Calculated properties

| Compound | Case | Functional | Remark | Result |
|---|---|---|---|---|
| amorphous indium gallium zinc oxide with an atomic ratio of In:Ga:Zn = 2:1:3 | O atom (bonded to 1 In and 3 Zn; 3.07 Å from the defect) at an O vacancy holding two H (charge +2; as one H on metal and a hydroxyl; the missing O was bonded to 3 In and 1 Zn; nearest metals In at 2.0 Å, Zn at 2.3 Å, In at 2.4 Å, In at 2.8 Å and Zn at 2.8 Å) | LAK on r²SCAN geometries | such values missed their lab check; a learned potential made the glass | quadrupole coupling C_Q of ¹⁷O 1.94 MHz |
| amorphous indium gallium zinc oxide with an atomic ratio of In:Ga:Zn = 10:1:1 | O atom (bonded to 3 In; 3.77 Å from the defect) at interstitial H (charge -1; as H on metal; nearest metals In at 1.8 Å, Zn at 2.2 Å, In at 2.8 Å, In at 3.2 Å and In at 3.2 Å) | LAK on r²SCAN geometries | such values missed their lab check; a learned potential made the glass; usually not the lowest form at this charge; includes a lasting rearrangement of the glass | quadrupole coupling C_Q of ¹⁷O 3.90 MHz |
| a-InZnO (In:Zn = 1:3) | O atom (bonded to 3 In and 1 Zn; 2.92 Å from the defect) at an O vacancy (charge 0; the missing O was bonded to 4 Zn; nearest metals Zn at 1.2 Å, Zn at 1.5 Å, Zn at 2.6 Å, Zn at 3.0 Å and Zn at 3.0 Å) | LAK on r²SCAN geometries | such values missed their lab check; a learned potential made the glass; it may ionize in a larger cell; includes a lasting rearrangement of the glass | quadrupole coupling C_Q of ¹⁷O 3.07 MHz |
| amorphous indium gallium zinc oxide with an atomic ratio of In:Ga:Zn = 1:4:1 | O atom (bonded to 3 Ga; 3.07 Å from the defect) at an O vacancy (charge +2; the missing O was bonded to 1 In and 2 Ga; nearest metals Ga at 2.1 Å, In at 2.1 Å, Ga at 2.6 Å, Ga at 3.0 Å and In at 3.5 Å) | LAK on r²SCAN geometries | such values missed their lab check; a learned potential made the glass | quadrupole coupling C_Q of ¹⁷O 6.37 MHz |
| amorphous indium gallium zinc oxide with an atomic ratio of In:Ga:Zn = 3:2:1 | O atom (bonded to 2 In and 1 Ga; 2.71 Å from the defect) at an O vacancy (charge 0; the missing O was bonded to 2 In and 1 Ga; nearest metals In at 1.5 Å, In at 1.8 Å, Ga at 2.2 Å, In at 3.6 Å and Ga at 3.7 Å) | r2SCAN | such values missed their lab check; a learned potential made the glass; the structure isn't a minimum in HSE06 | quadrupole coupling C_Q of ¹⁷O 5.25 MHz; field-gradient asymmetry η 0.77 |
| amorphous indium gallium zinc oxide with an atomic ratio of In:Ga:Zn = 1:1:2 | O atom (bonded to 1 Ga and 2 Zn; 2.82 Å from the defect) at interstitial H (charge -1; as H on metal; nearest metals Zn at 1.6 Å, Zn at 1.9 Å, Ga at 2.5 Å, Zn at 2.6 Å and Ga at 3.0 Å) | LAK on r²SCAN geometries | such values missed their lab check; a learned potential made the glass; usually not the lowest form at this charge | quadrupole coupling C_Q of ¹⁷O -2.92 MHz |
| amorphous Ga-Zn oxide (Ga:Zn = 1:5) | O atom (bonded to 4 Zn; 2.37 Å from the defect) at interstitial H (charge +1; as a hydroxyl; nearest metals Zn at 2.3 Å, Zn at 2.3 Å, Zn at 2.5 Å, Zn at 2.6 Å and Zn at 2.6 Å) | LAK on r²SCAN geometries | such values missed their lab check; a learned potential made the glass | quadrupole coupling C_Q of ¹⁷O 2.71 MHz |
| a-InGaO (In:Ga = 1:2) | O atom (bonded to 1 In and 2 Ga; 2.75 Å from the defect) at interstitial H (charge -1; as a hydroxyl; nearest metals Ga at 2.5 Å, Ga at 2.6 Å, In at 2.9 Å, In at 3.1 Å and Ga at 3.3 Å) | LAK on r²SCAN geometries | such values missed their lab check; a learned potential made the glass; it may ionize in a larger cell; metals trap two of the electrons, and in HSE06 such forms are almost never as stable as charge +1 | quadrupole coupling C_Q of ¹⁷O 5.25 MHz |
| a-InGaO (In:Ga = 1:1) | O atom (bonded to 1 In and 2 Ga; 2.08 Å from the defect) at an O vacancy holding two H (charge +2; as one H on metal and a hydroxyl; the missing O was bonded to 2 In and 1 Ga; nearest metals Ga at 1.8 Å, In at 2.3 Å, In at 2.9 Å, In at 3.7 Å and Ga at 3.7 Å) | LAK on r²SCAN geometries | such values missed their lab check; a learned potential made the glass; the sign means little, as η is near 1 | quadrupole coupling C_Q of ¹⁷O -3.11 MHz |
| amorphous indium gallium zinc oxide with an atomic ratio of In:Ga:Zn = 3:1:1 | O atom (bonded to 2 In, 1 Ga and 1 Zn at 1.89 to 2.39 Å), defect-free, quenched sample 5 | r²SCAN with semicore states | such values missed their lab check; a learned potential made the glass | quadrupole coupling C_Q of ¹⁷O 4.40 MHz |
| amorphous indium gallium zinc oxide with an atomic ratio of In:Ga:Zn = 1:3:6 | O atom (bonded to 1 Ga and 3 Zn; 2.39 Å from the defect) at an O vacancy holding one H (charge -1; as H on metal; the missing O was bonded to 1 In, 1 Ga and 2 Zn; nearest metals Zn at 1.6 Å, Zn at 1.8 Å, Ga at 2.2 Å, In at 2.3 Å and Zn at 2.6 Å) | LAK on r²SCAN geometries | such values missed their lab check; a learned potential made the glass; it may ionize in a larger cell; metals trap two of the electrons, and in HSE06 such forms are almost never as stable as charge +1 | quadrupole coupling C_Q of ¹⁷O 1.31 MHz |
| a-InGaO (In:Ga = 2:1) | O atom (bonded to 2 In and 1 Ga; 3.75 Å from the defect) at an O vacancy holding two H (charge 0; as two H on metals; the missing O was bonded to 2 In and 1 Ga; nearest metals Ga at 1.9 Å, In at 2.0 Å, In at 2.1 Å, In at 3.4 Å and In at 3.8 Å) | LAK on r²SCAN geometries | such values missed their lab check; a learned potential made the glass; the structure isn't a minimum in HSE06; includes a lasting rearrangement of the glass | quadrupole coupling C_Q of ¹⁷O 3.90 MHz |
| amorphous In-Ga oxide (In:Ga = 1:5) | O atom (bonded to 3 Ga; 3.63 Å from the defect) at an O vacancy (charge +2; the missing O was bonded to 3 Ga; nearest metals Ga at 2.1 Å, Ga at 2.4 Å, Ga at 3.0 Å, Ga at 3.1 Å and Ga at 3.6 Å) | LAK on r²SCAN geometries | such values missed their lab check; a learned potential made the glass; includes a lasting rearrangement of the glass | quadrupole coupling C_Q of ¹⁷O 5.43 MHz |
| amorphous Ga-Zn oxide (Ga:Zn = 2:1) | O atom (bonded to 3 Ga and 1 Zn at 1.94 to 2.09 Å), defect-free, quenched sample 6 | LAK on r²SCAN geometries | such values missed their lab check; a learned potential made the glass; the sign means little, as η is near 1 | quadrupole coupling C_Q of ¹⁷O 2.77 MHz |
| a-GaZnO (Ga:Zn = 1:2) | O atom (bonded to 1 Ga and 3 Zn; 3.72 Å from the defect) at an O vacancy holding one H (charge -1; as H on metal; the missing O was bonded to 1 Ga and 3 Zn; nearest metals Zn at 1.7 Å, Ga at 1.9 Å, Zn at 1.9 Å, Zn at 2.0 Å and Zn at 3.5 Å) | LAK on r²SCAN geometries | such values missed their lab check; a learned potential made the glass; it may ionize in a larger cell; metals trap two of the electrons, and in HSE06 such forms are almost never as stable as charge +1 | quadrupole coupling C_Q of ¹⁷O -2.70 MHz |
| amorphous In-Ga-Zn oxide (In:Ga:Zn = 2:3:1) | O atom (bonded to 1 In and 2 Ga; 2.98 Å from the defect) at interstitial H (charge +1; as a hydroxyl; nearest metals Ga at 2.6 Å, Zn at 2.6 Å, In at 2.7 Å, In at 2.7 Å and In at 2.7 Å) | r2SCAN | such values missed their lab check; a learned potential made the glass; the structure isn't a minimum in HSE06; includes a lasting rearrangement of the glass | quadrupole coupling C_Q of ¹⁷O 5.35 MHz; field-gradient asymmetry η 0.44 |
| a-GaZnO (Ga:Zn = 1:1) | O atom (bonded to 2 Ga and 1 Zn; 3.45 Å from the defect) at interstitial H (charge -1; as a hydroxyl; nearest metals Zn at 2.4 Å, Zn at 2.5 Å, Ga at 2.6 Å, Ga at 2.7 Å and Zn at 2.7 Å) | r2SCAN | such values missed their lab check; a learned potential made the glass; metals trap two of the electrons; includes a lasting rearrangement of the glass | quadrupole coupling C_Q of ¹⁷O 4.24 MHz; field-gradient asymmetry η 0.59 |
| a-InZnO (In:Zn = 2:1) | O atom (neighbours Zn at 1.92 Å (which has 3 O), In at 2.06 Å (6 O), In at 2.09 Å (4 O); 2.63 Å from the defect) at an O vacancy (charge +2; the missing O was bonded to 3 In; nearest metals In at 2.4 Å, In at 2.5 Å, Zn at 2.8 Å, In at 3.2 Å and In at 3.4 Å) | LAK on r²SCAN geometries | such values missed their lab check; a learned potential made the glass; the sign means little, as η is near 1 | quadrupole coupling C_Q of ¹⁷O -5.48 MHz; field-gradient asymmetry η 0.99 |
| amorphous In-Ga oxide (In:Ga = 3:1) | O atom (of a hydroxyl; neighbours Ga at 1.85 Å (which has 4 O), In at 2.27 Å (6 O), In at 2.40 Å (6 O); H at 0.977 Å; 0.98 Å from the defect) at interstitial H (charge -1; as a hydroxyl; nearest metals Ga at 2.3 Å, In at 2.6 Å, In at 2.8 Å, Ga at 3.0 Å and In at 3.3 Å) | HSE06 on r²SCAN geometries | such values missed their lab check; a learned potential made the glass; the structure isn't a minimum in HSE06; it may ionize in a larger cell; metals trap two of the electrons, and in HSE06 such forms are almost never as stable as charge +1; includes a lasting rearrangement of the glass | quadrupole coupling C_Q of ¹⁷O -5.19 MHz; field-gradient asymmetry η 0.76 |
| amorphous Ga₂O₃ (a-Ga₂O₃) | O atom (bonded to 3 Ga; to 4 Ga without the defect; 2.51 Å from the defect) at interstitial H (charge -1; as a hydroxyl; nearest metals Ga at 2.4 Å, Ga at 2.5 Å, Ga at 2.7 Å, Ga at 2.9 Å and Ga at 3.2 Å) | HSE06 on r²SCAN geometries | such values missed their lab check; a learned potential made the glass; metals trap two of the electrons; includes a lasting rearrangement of the glass | quadrupole coupling C_Q of ¹⁷O 5.78 MHz |
| amorphous InGaZnO₄ (a-InGaZnO₄) | O atom (bonded to 1 In, 1 Ga and 2 Zn; 3.98 Å from the defect) at an O vacancy with one H 2.3 Å away (charge -1; as H on metal; the missing O was bonded to 3 In and 1 Ga; the metals nearest to the vacant site are In at 1.9 Å, In at 1.9 Å, Ga at 2.1 Å, In at 2.6 Å and Ga at 3.6 Å) | HSE06 on r²SCAN geometries | such values missed their lab check; a learned potential made the glass; it may ionize in a larger cell; metals trap two of the electrons, and in HSE06 such forms are almost never as stable as charge +1 | quadrupole coupling C_Q of ¹⁷O 2.33 MHz |
| a-GaZnO (Ga:Zn = 5:1) | O atom (bonded to 3 Ga at 1.91 to 2.05 Å), defect-free, quenched sample 4 | r²SCAN with semicore states | such values missed their lab check; a learned potential made the glass | quadrupole coupling C_Q of ¹⁷O 4.53 MHz |
| amorphous In-Ga-Zn oxide (In:Ga:Zn = 2:1:2) | O atom (bonded to 1 In, 1 Ga and 1 Zn; 2.90 Å from the defect) at an O vacancy holding two H (charge 0; as two H on metals; the missing O was bonded to 1 In, 1 Ga and 1 Zn; nearest metals Ga at 1.7 Å, Zn at 2.1 Å, In at 2.2 Å, Zn at 3.4 Å and Ga at 3.5 Å) | r2SCAN | such values missed their lab check; a learned potential made the glass | quadrupole coupling C_Q of ¹⁷O 4.49 MHz; field-gradient asymmetry η 0.22 |
| amorphous indium gallium zinc oxide with an atomic ratio of In:Ga:Zn = 1:2:1 | O atom (bonded to 1 In and 2 Ga; 2.61 Å from the defect) at an O vacancy (charge +2; the missing O was bonded to 1 In, 1 Ga and 2 Zn; nearest metals Ga at 2.5 Å, In at 2.6 Å, Zn at 2.6 Å, Zn at 3.4 Å and Ga at 3.5 Å) | LAK on r²SCAN geometries | such values missed their lab check; a learned potential made the glass | quadrupole coupling C_Q of ¹⁷O 4.34 MHz |
| amorphous In-Ga-Zn oxide (In:Ga:Zn = 4:1:1) | O atom (bonded to 2 In and 1 Ga at 1.79 to 2.14 Å), defect-free, quenched sample 6 | LAK on r²SCAN geometries | such values missed their lab check; a learned potential made the glass | quadrupole coupling C_Q of ¹⁷O 4.94 MHz |
| amorphous In-Zn oxide (In:Zn = 5:1) | O atom (bonded to 3 In; 3.17 Å from the defect) at an O vacancy (charge 0; the missing O was bonded to 3 In; nearest metals In at 1.6 Å, In at 1.7 Å, In at 2.0 Å and In at 3.8 Å) | r2SCAN | such values missed their lab check; a learned potential made the glass | quadrupole coupling C_Q of ¹⁷O 3.60 MHz; field-gradient asymmetry η 0.09 |
| amorphous In-Ga-Zn oxide (In:Ga:Zn = 4:2:3) | O atom (bonded to 1 In and 2 Ga; to 3 In and 1 Ga without the defect; 2.78 Å from the defect) at an O vacancy with one H 2.8 Å away (charge -1; as H on metal; the missing O was bonded to 3 In; the metals nearest to the vacant site are In at 1.9 Å, In at 2.0 Å, In at 2.5 Å, In at 3.1 Å and In at 3.2 Å) | r2SCAN | such values missed their lab check; a learned potential made the glass; metals trap two of the electrons, and in HSE06 such forms are almost never as stable as charge +1 | quadrupole coupling C_Q of ¹⁷O 2.86 MHz; field-gradient asymmetry η 0.79 |